First-principles data

Formula & System & Theory & Remark & Shift of the electron barrier (doped less clean) [eV] \\
\hline
O in place of As at the interface of TiN(001) on In0.5Ga0.5As(001) & 0.72×10¹⁴ per cm² & r2SCAN meta-GGA & the Fermi level reaches a band edge; an idealized interface; this method failed its lab check on Si and Ge & -0.10 \\
(110)-oriented MoSi2 contact on (001)-oriented silicon, with tellurium substituted for silicon at the interface & 0.56·10¹⁴ at./cm² & r2SCAN meta-GGA & an idealized interface; this method failed its lab check & -0.15 \\
Ge_Ga substitutional defect at the TiN(111)/GaN(10-10) heterointerface & 3.03·10¹⁴ at./cm² & HSE06 hybrid DFT & a nearly equal site gives another shift; a lone dopant may differ; an idealized interface; the same calculation in r2SCAN failed its lab check on Si and Ge & -0.30 \\
H_i at the Pt(311)/GaN(10-10) interface & 2.02·10¹⁴ at./cm² & r2SCAN meta-GGA & a lone dopant may differ; an idealized interface; this method failed its lab check on Si and Ge & -0.12 \\
S in place of Si at the interface of C54-TiSi2(010) on Si(001) & 1.35×10¹⁴ per cm² & HSE06 hybrid DFT & an idealized interface; the same calculation in r2SCAN failed its lab check & -0.08 \\
(001)-oriented MoSi2 contact on (110)-oriented silicon, with selenium substituted for silicon at the interface & 1.59·10¹⁴ at./cm² & r2SCAN meta-GGA & an idealized interface; this method failed its lab check & -0.15 \\
Mo(110)/4H-SiC(0001) interface with B on the Si site & 1.22·10¹⁴ at./cm² & HSE06 hybrid DFT & a lone dopant may differ; an idealized interface; the same calculation in r2SCAN failed its lab check on Si and Ge & -0.15 \\
C54-TiSi2(311)/Si(111) interface with Ga substituted for Si & 1.3·10¹⁴ at./cm² & r2SCAN meta-GGA & an idealized interface; this method failed its lab check & 0.16 \\
Pt substituting for Pd at the Pd(001)/GaAs(001) interface & 1.56·10¹⁴ at./cm² & HSE06 hybrid DFT & a coarse k-mesh; this method puts another site lower; an idealized interface; the same calculation in r2SCAN failed its lab check on Si and Ge & 0.03 \\
Cl_i at the C49-TiSi2(010)/Si0.5Ge0.5(001) interface & 1.62·10¹⁴ at./cm² & r2SCAN meta-GGA & the Fermi level reaches a band edge; a lone dopant may differ; an idealized interface; this method failed its lab check & 0.16 \\
As in place of Si at the interface of TiN(001) on Si(001) & 0.67×10¹⁴ per cm² & r2SCAN meta-GGA & an idealized interface; this method failed its lab check & -0.12 \\
TiSi(010)/Si(110), O interstitial at the interface & 1.59·10¹⁴ at./cm² & r2SCAN meta-GGA & a nearly equal site gives another shift; an idealized interface; this method failed its lab check & 0.06 \\